First-principles data

crystal	symmetry	case	method	remark	work function [eV]
(101̄0)-oriented Mg₄Pt₂PdAu surface	R3̄m	d_slab = 5.2 Å	HSE06	-	3.9
(010)-oriented Sc₄CP₂ surface	Pbam	d_slab = 10.3 Å	vdW-DF3-opt2	-	3.2
(101̄0)-oriented LaCu₃Ge₂ surface	P6₃/mmc	d_slab = 10.6 Å	r2SCAN	-	4.3
(100)-oriented La₂NiAl₄Ge₂ surface	I4/mmm	d_slab = 6.3 Å	r2SCAN	-	3.6
SnTiNb₂S₈	Cm	sheet, 2-layer stack	r²SCAN+D3(BJ)	-	5.9
(101̄0)-oriented Mg₅Bi surface	R32	d_slab = 9.6 Å	TM	-	3.5
(110)-oriented LaN₂ surface	Fm3̄m	d_slab = 4.1 Å	r2SCAN	doubtful: the cells may differ in a second way, such as a distortion that only some of them made, so their differences needn't come from the stated change	3.0
NiV₂Se₄	-	(010) film, around 8 angstroms thick, outermost selenium swapped out for sulfur	PBEsol	-	5.0
(101̄1)-oriented Pd₇Ag₆ surface	R3̄m	d_slab = 8.8 Å	PBEsol	-	4.7
(110)-oriented YHf₂Rh₃ surface	P4/mmm	d_slab = 9.1 Å	r2SCAN	-	3.9
Ti6Al2O	P-3m1	(0001) surface, 18.5 Å film	PBEsol	-	4.5
SrMg2Rh	Cmcm	(001) surface, 12.0 Å film	r²SCAN+SOC	-	3.3
(101̄0)-oriented NiAs-type NbS surface	P6₃/mmc	d_slab = 16.9 Å	PBEsol	-	4.2
TiPd2In	Fm-3m	(110) surface, 9.0 Å film	r2SCAN	-	4.2
(110)-oriented Y₃AgZn₂ surface	P4/mmm	d_slab = 10.0 Å	r2SCAN	-	3.5
(110)-oriented Pt₄Pd₅Zn₄ surface	I4/m	d_slab = 20.5 Å	r2SCAN	-	4.9